Computed values

Within r²SCAN+rVV10, ordered W$_{0.25}$Mo$_{0.75}$Te$_2$ (Imm2) (pressure: 3 GPa) is found to have a hole conductivity effective mass (directional harmonic mean) of 1.271 m₀.

Within rev-vdW-DF2, WSeTe (P$\bar{6}$m2) (-0.75% (0001) biaxial strain) is found to have a hole conductivity effective mass (directional harmonic mean) of 0.651 m₀, an energy difference ΔE with respect to the unstrained lattice of 1.600 meV per atom and an average of the two in-plane principal stresses (tension taken as positive) of -1.440 GPa.

Within r2SCAN meta-GGA, ZnPbSiSe$_4$ (I$\bar{4}$) is found to have a hole conductivity effective mass (directional harmonic mean) of 0.765 m₀.

Within DFT (PBE), Hf$_2$LaNaO$_6$ (I$\bar{4}$2m) (-1% (110) biaxial strain) is found to have a hole conductivity effective mass (directional harmonic mean) of 1.214 m₀, an energy difference ΔE with respect to the unstrained lattice of 3.330 meV per atom and an average of the two in-plane principal stresses (tension taken as positive) of -3.781 GPa.

A two-dimensional structure of In$_6$Se$_5$S was studied in DFT (PBEsol) (remark: doubtful), where its hole conductivity effective mass (directional harmonic mean) equals 4.019 m₀.

Ti$_2$CuScO$_6$ (I$\bar{4}$2m) was studied in DFT (PBE) (remark: doubtful), where its hole conductivity effective mass (directional harmonic mean) equals 4.439 m₀.

ordered Ge$_{1.5}$Sn$_{1.5}$N$_4$ (P$\bar{6}$) was studied in DFT (PBEsol) (remark: doubtful), where its hole conductivity effective mass (directional harmonic mean) equals 1.782 m₀.

Within r2SCAN meta-GGA, Ge$_2$Si (Imm2) is found to have a hole conductivity effective mass (directional harmonic mean) of 0.129 m₀.

RuAsP (Pmn2$_1$) was studied in DFT (PBE) (remark: doubtful), where its hole conductivity effective mass (directional harmonic mean) equals 0.315 m₀.

zirconium(IV) iodide (P2/c) was studied in GLLB-SC, where its hole conductivity effective mass (directional harmonic mean) equals 0.714 m₀.

GaYN$_2$ (Pmc2$_1$) was studied in DFT (PBEsol), where its hole conductivity effective mass (directional harmonic mean) equals 1.021 m₀.

Sn3Si3N8 (R3) was studied in rev-vdW-DF2 (remark: doubtful), where its hole conductivity effective mass (directional harmonic mean) equals 1.694 m₀.

Within PBE+D3(BJ), ordered SnSe$_{0.75}$S$_{1.25}$ (Cm) (+2.25% (001) biaxial strain, out-of-plane dimension fixed) is found to have a hole conductivity effective mass (directional harmonic mean) of 0.598 m₀, an energy difference ΔE with respect to the unstrained lattice of 10.23 meV per atom and an average of the two in-plane principal stresses (tension taken as positive) of 2.977 GPa.

Within LDA+U, rhombohedral potassium niobium oxide (R3m) (remark: doubtful) is found to have a hole conductivity effective mass (directional harmonic mean) of 1.630 m₀.

Within DFT (PBE), scandium orthotantalate (P2/c) (cell parameters taken from LuTaO$_4$) is found to have a hole conductivity effective mass (directional harmonic mean) of 2.117 m₀.

Within DFT (PBEsol), Ga5P2As3 (R3m) (+2.25% uniaxial strain along [11-20]) is found to have a hole conductivity effective mass (directional harmonic mean) of 0.115 m₀, an energy difference ΔE with respect to the unstrained lattice of 3.836 meV per atom and a uniaxial stress σ (positive in tension) of 2.590 GPa.

Ge$_3$TiO$_8$ (P2/m) (cell parameters taken from Ge$_3$HfO$_8$) was studied in DFT (PBEsol), where its hole conductivity effective mass (directional harmonic mean) equals 1.505 m₀.

Within r2SCAN meta-GGA, yttrium orthoniobate (P$\bar{4}$m2) is found to have a hole conductivity effective mass (directional harmonic mean) of 1.407 m₀.

Within revTPSS, SnSrPCl (R3m) is found to have a hole conductivity effective mass (directional harmonic mean) of 0.853 m₀.

Within DFT (PBE), TaLaO$_2$S$_2$ (R$\bar{3}$m) is found to have a hole conductivity effective mass (directional harmonic mean) of 0.881 m₀.

Mg$_2$Ag$_2$CS (P4mm) (cell parameters taken from Na$_2$Mg$_2$CS) was studied in DFT (PBEsol), where its hole conductivity effective mass (directional harmonic mean) equals 0.327 m₀.

thallium hexachlorostannate (Fm$\bar{3}$m) (cell parameters taken from K$_2$SnCl$_6$) was studied in r2SCAN meta-GGA (remark: doubtful), where its hole conductivity effective mass (directional harmonic mean) equals 1.586 m₀.

Within WC, ordered Mg$_{0.2}$Cd$_{0.4}$Zn$_{0.4}$S (R3m) (pressure: 6 GPa) is found to have a hole conductivity effective mass (directional harmonic mean) of 0.475 m₀.

Pb$_2$BiLiO$_6$ (R3) (-1.5% (0001) biaxial strain, out-of-plane dimension fixed) was studied in DFT (PBEsol), where its hole conductivity effective mass (directional harmonic mean) equals 1.937 m₀, its energy difference ΔE with respect to the unstrained lattice equals 5.007 meV per atom and its average of the two in-plane principal stresses (tension taken as positive) equals -3.495 GPa.

anti-Ruddlesden-Popper Ca4Sb2O (I4/mmm) (-0.8% biaxial strain in the (001) plane) was studied in DFT (PBEsol), where its hole conductivity effective mass (directional harmonic mean) equals 0.238 m₀, its energy difference ΔE with respect to the unstrained lattice equals 1.327 meV per atom and its average of the two in-plane principal stresses (tension taken as positive) equals -1.004 GPa.

Within r²SCAN+D4, disodium metasilicate (Cmc2$_1$) (+2% (010) biaxial strain) (remark: doubtful) is found to have a hole conductivity effective mass (directional harmonic mean) of 3.323 m₀.

Within DFT (PBEsol), ZnCa$_2$O$_3$ (Immm) (remark: doubtful) is found to have a hole conductivity effective mass (directional harmonic mean) of 1.080 m₀.

A two-dimensional structure of InYTe$_2$Cl$_2$ (strained +1.2% along both in-plane axes) was studied in DFT (PBE), where its hole conductivity effective mass (directional harmonic mean) equals 0.739 m₀, its energy difference ΔE with respect to the unstrained lattice equals 1.281 meV per atom and its average in-plane stress (tensile positive) equals 0.347 N/m.

Mo4SSe7 (Pm) (-1.2% uniaxial strain along [100]) was studied in rVV10, where its hole conductivity effective mass (directional harmonic mean) equals 0.945 m₀.

AlGa3AsP3 (R3m) was studied in DFT-LDA, where its hole conductivity effective mass (directional harmonic mean) equals 0.205 m₀.

TiAsCl (P3m1) was studied in PBE+SOC, where its hole conductivity effective mass (directional harmonic mean) equals 1.721 m₀.

GaSc$_2$YN$_4$ (Cm) was studied in DFT (PBE), where its hole conductivity effective mass (directional harmonic mean) equals 0.516 m₀.